Calculations on Li substituting for B (Li$_\text{B}$) in wurtzite BP (P6$_3$mc) (1 out of 24) with r2SCAN+rVV10 yield an energy of substitution of 3.80 eV.